DFT results

We ran r2SCAN on Rb2PbO3 in Cmc21 and found that its elastic constant (C44) is 24.1 GPa, its elastic constant (C55) is 8.6 GPa and its elastic constant (C66) is 12.6 GPa. When mobile holes (h⁺) in WSeS in P-6m2 is calculated with HSE06 + SOC, the highest power factor over relaxation time (300 K) is 4.3 ×10¹⁰ W/(m K² s), the highest power factor over relaxation time (600 K) is 10 ×10¹⁰ W/(m K² s) and the highest power factor over relaxation time (900 K) is 18 ×10¹⁰ W/(m K² s). When Nb3Ru in Pm-3n is calculated with r2SCAN, the plasma energy is 4.8 eV, the root mean square Fermi speed is 0.43 ×10⁶ m/s, the coupling weighted logarithmic mean phonon energy is 20 meV, the coupling weighted root mean square phonon energy is 21 meV, the lambda times mean square phonon energy is 240 meV² and the phonon energy below which half of lambda lies is 20 meV. We ran r2SCAN + SOC on mobile holes (h⁺) in Ag3CrO4F in P-43m (remark: The undoped crystal's own electrons and holes change the coefficient by 10 μV/K or more up to 10¹⁸ per cm³ at 900 K, and the second set's often at heavier doping and lower temperature too. Those values hang on the gap, and on giving electrons and holes the same relaxation time. r2SCAN usually makes a gap too narrow. HSE06 gives these bands a gap of 2.45 eV) and found that its Seebeck coefficient at 900 K (doping 1e+18 per cm³) is 764 μV/K, its Seebeck coefficient at 900 K (doping 1e+19 per cm³) is 582 μV/K, its Seebeck coefficient at 900 K (doping 1e+20 per cm³) is 384 μV/K and its Seebeck coefficient at 900 K (doping 1e+21 per cm³) is 193 μV/K.